At the GGA-PBE level, YCd3In4 in P4/mmm shows a magnetization M of 0.0 μ_B/atom.
According to r2SCAN+rVV10, F₅O₈Tc₃ in P1̄, triclinic has a magnetization M of 0.0 μ_B/atom.
At the r²SCAN level, Rb2CaAu2H2 in I4/mmm shows a magnetization M of 0.0 μ_B/atom.
According to r2SCAN+rVV10, BaAl4O7 in P-31c has a magnetization M of 0.0 μ_B/atom.
According to GGA-PBEsol, RePt6Cu2 in P-3m1 has a magnetization M of 0.0 μ_B/atom.
At the r²SCAN level, LiSbTh in I4/mmm, tetragonal shows a magnetization M of 0.0 μ_B/atom.
According to r2SCAN+rVV10, AgLiO₆Ta₂ in R3, rhombohedral has a magnetization M of 0.0 μ_B/atom.
At the HSE level, AlNaO₄Si in I4̄, tetragonal shows a magnetization M of 0.0 μ_B/atom.